Calculated properties

| compound | symmetry | method | reflectance (450 nm) [%] | reflectance (550 nm) [%] | reflectance (633 nm) [%] | reflectance (650 nm) [%] |
|---|---|---|---|---|---|---|
| In1 Rh1 Sn1 Sr1 | R3m | r²SCAN | 38 | 51 | 53 | 54 |
| Ga12 Pt6 Sr1 | R-3m | r²SCAN | 59 | 57 | 59 | 59 |
| Ga4 Mg4 Zn3 | P2/m | r²SCAN | 74 | 80 | 76 | 75 |
| Y2Ag3 | I4/mmm | r²SCAN | 40 | 45 | 52 | 53 |
| Rh7 Sn3 | C2/m | r²SCAN | 61 | 64 | 64 | 64 |
| AgRh2S4 | Fd-3m | r²SCAN | 41 | 39 | 37 | 37 |
| Bi1 Sb2 Sn1 | R-3m | r2SCAN+rVV10 | 92 | 92 | 91 | 91 |
| La1 Pd2 Sc1 Si2 | P-3m1 | r²SCAN | 44 | 42 | 42 | 44 |
| Mg7 Y1 | Fm-3m | r²SCAN | 68 | 66 | 67 | 70 |
| Ir1 Rh1 Sn1 Zn1 | F-43m | r²SCAN | 45 | 49 | 46 | 46 |
| Ga2 In1 Sn3 | Pn-3m | r²SCAN | 72 | 75 | 80 | 80 |
| C1 Si3 Ti5 | P6₃/mcm | r²SCAN | 47 | 52 | 50 | 50 |
| Mg1 Sc5 Se8 | F-43m | r2SCAN+rVV10 | 32 | 24 | 21 | 20 |
| Mn1 O4 Rh1 | Cmmm | r2SCAN+U | 35 | 34 | 36 | 37 |
| manganese aluminum (MnAl) | I4₁/amd | r²SCAN | 49 | 51 | 55 | 56 |
| Cu1 Zn3 | Cmcm | r²SCAN | 69 | 60 | 44 | 42 |
| ordered Hf₀.₅Zr₁.₅Au | P4mm | r²SCAN | 57 | 54 | 57 | 56 |
| Rh3As2 | P-4m2 | r²SCAN | 54 | 54 | 53 | 52 |
| B2 Ge1 Ni5 Zn2 | P4/mbm | r²SCAN | 44 | 52 | 55 | 56 |
| Al1 Cr1 Fe2 | P4mm | r²SCAN | 54 | 57 | 58 | 57 |
| Hf2 Ru1 Zn1 | P4/mmm | r²SCAN | 51 | 53 | 54 | 54 |
| Au2 Ir1 Sc4 Zn1 | R-3m | r²SCAN | 36 | 42 | 50 | 51 |
| Ga5 P3 Te3 | Pmm2 | r2SCAN+rVV10 | 40 | 37 | 35 | 35 |
| Ir2HfSi | Cmcm | r²SCAN | 47 | 50 | 44 | 44 |
| Al4 Au3 Pt1 Sr2 | P-4m2 | r²SCAN | 64 | 66 | 67 | 67 |
| Cl1 Hg2 In1 | Cmcm | r2SCAN+rVV10 | 59 | 57 | 51 | 49 |
| Al2 Au1 Sc1 | Cmcm | r²SCAN | 52 | 57 | 56 | 56 |
| Ga3 Ni4 Ta1 | R-3m | r²SCAN | 48 | 47 | 48 | 49 |
| Ca1 Mg3 Pd2 | P6/mmm | r²SCAN | 50 | 77 | 80 | 80 |
| AuAsTe2 | P4/mmm | r2SCAN+rVV10 | 76 | 80 | 77 | 77 |
| Ca2 Cu1 Rh3 Sb4 | P-4m2 | r²SCAN | 31 | 45 | 53 | 55 |
| Nb2 Pd9 Zn1 | P4/mmm | r²SCAN | 59 | 63 | 64 | 64 |